First-principles data

FeNi6Rh2 (space group C2/m) | r²SCAN | resistivity–mean free path product along the worst axis 10.3 ×10⁻¹⁶ Ω m² | transport spin polarization P_t 52 %
Cl2H2Si (space group Fdd2) | r2SCAN+rVV10 | energy above the convex hull 13 meV per atom | atomization energy per atom 3.18 eV/atom | ρ 1.65 g/cm^3
Mo6Ta2W (space group C2/m) | r²SCAN | real part of the dielectric constant at a wavelength of 633 nm -1.3 | imaginary part of the dielectric function at 633 nm 29
Ag2BaLi4 (space group P4_2/mnm) | r²SCAN | 5d-projected local density of states at the Fermi level per eV per barium atom 1.26 | 4d-projected local density of states at the Fermi level per eV per silver atom 0.031